[DFT (r2SCAN)] YPdPtIn (P-6m2): main component Vzz of the EFG tensor at Pt = -7.56 ×10²¹ V/m², quadrupole asymmetry parameter for platinum = 0.00
[r²SCAN + SOC] tetragonal Fe3Ni12Rh (No. 123): orbital contribution to the Rh magnetic moment with spins oriented along the c axis = 0.081 μB, orbital magnetic moment of rhodium with spins along the a axis = 0.095 μB